Calculated properties

Q: What does r2SCAN on HSE06 geometries give for the vacancy–Si complex (V_O–Si_Hf) in monoclinic hafnium(IV) oxide (charge -1, spin 1/2, on the O site with 3 Hf at a mean 2.08 Å, about C1 symmetry, nucleus: O with 1 Si at 1.74 Å and 2 Hf at 2.09 to 2.13 Å, 1.74 Å from the atom with the most spin) (remark: the sign means little, as η is near 1)?
A: The quadrupole coupling eQVzz/h of ¹⁷O is -2.57 MHz.

Q: What does HSE06 hybrid DFT give for the F–B complex (F_i–B_Si) in quartz (silicon(IV) oxide) [No. 154] (charge -1, spin 1/2, about C1 symmetry, nucleus: O with 2 Si at 1.68 to 1.85 Å, 2.01 Å from the atom with the most spin) (remark: the sign means little, as η is near 1)?
A: The quadrupole coupling eQVzz/h of ¹⁷O is 7.64 MHz and the field-gradient asymmetry η is 0.90.